With PBEsol, we obtain for ScBSb₂ in Amm2, no. 38 a density of states within about 0.4 eV of the Fermi level of 0.501 states/eV per atom.